First-principles data

At the HSE06 level, ilmenite-type LiTaO3 shows a computed smallest direct gap of 6.089 eV. In the lab, LiTaO3 (R3c) shows a smallest direct gap of 4.9 eV (298 K).